r2SCAN+rVV10 predicts that Li3VO4·8H2O (space group Pc) has a hole effective mass along the b axis of 9.5 m_0, a hole mass 12° off the a-axis of 18 m_0 and a hole effective mass at 12° from the normal to the ab plane of 49 m_0. r²SCAN gives AcPtPuO6 (space group P-31c) a spontaneous magnetization of 0.25 T. r2SCAN+rVV10 predicts that C7H8BNO2 (space group P212121) has an average volume of carbon atoms by Bader partitioning of 10.0 Å³, an average volume of hydrogen atoms by Bader partitioning of 6.2 Å³, an average volume of boron atoms by Bader partitioning of 1.5 Å³, an average volume of oxygen atoms by Bader partitioning of 14.3 Å³ and an average volume of nitrogen atoms by Bader partitioning of 11.9 Å³. r²SCAN predicts that Ca2Yb(BO3)2 (space group C2/m) has an optical dielectric constant (real part, 633 nm) of 2.5 and a dielectric loss factor ε″ at 633 nm wavelength of 1.0. r2SCAN+rVV10 predicts that C30H26Co3O16 (space group P-1) has an effective electron mass at 3° to the a* axis of 12 m_0, an electron effective mass me* at 11° to [011] of 19 m_0 and an electron effective mass me* at 2° to [01−1] of 36 m_0. r²SCAN predicts that CaZnF5 (space group C2/c) has a zinc 3d occupation number per atom of 9.6, a zinc 3d band centre (filled states only, Fermi level at zero) of -4.76 eV, a fluorine 2p occupation number per atom of 5.7 and a fluorine 2p band centre (filled states only, Fermi level at zero) of -1.92 eV. r2SCAN+U predicts that SrMgCo(PO4)2 (space group P-1) has a V/N of 11.8 Å³ per atom. r²SCAN gives Zr3VFe8 (space group R3m) a ΔEf of -0.14 eV atom⁻¹. r²SCAN predicts that LaAu5Ga2Sn (space group P4/mmm) has a V/N of 20.1 Å³ per atom. r²SCAN gives Ho5Ga3 (space group P63/mcm) a holmium 5d occupation number per atom of 1.9, a holmium 5d band centre (filled states only, Fermi level at zero) of -1.40 eV, a gallium 4s occupation number per atom of 1.2, a gallium 4s band centre (filled states only, Fermi level at zero) of -5.93 eV, a gallium 4p occupation number per atom of 2.5 and a gallium 4p band centre (filled states only, Fermi level at zero) of -1.28 eV. r2SCAN+rVV10 gives C14H16O (space group P-1) an effective mass of holes at 6° to the b-axis of 4.5 m_0 and a hole effective mass at 12° from the normal to the ab plane of 14 m_0. r²SCAN gives ZrTaCu (space group P4/nmm) a plasma energy ħω_p of 5.00 eV, a Fermi-surface rms average of vF of 4.44 ×10⁵ m/s, a resistivity–mean free path product (ρλ) of 9.14 ×10⁻¹⁶ Ω m², a smallest intraband plasma frequency of 3.49 eV, an ωp,max of 5.60 eV and a ρ × λ (best axis) of 7.23 ×10⁻¹⁶ Ω m². r2SCAN+rVV10 gives Cs2BaTlSb2 (space group Pmc21) a density of states at the Fermi energy including spin-orbit interaction of 0.23 per eV per atom. r2SCAN+rVV10 predicts that BaCd2SbP (space group P3m1) has a Cd–P nearest-neighbor distance of 2.74 angstrom, a Cd–Sb nearest-neighbor distance of 2.83 angstrom and a Ba–P nearest-neighbor distance of 3.27 angstrom. r²SCAN gives Heusler Ru2HfSn a bulk modulus B0 of 218 GPa. r²SCAN gives La2PdAl7 (space group P-4m2) an optical dielectric constant (real part, 633 nm) of -8.6 and a dielectric loss factor ε″ at 633 nm wavelength of 29.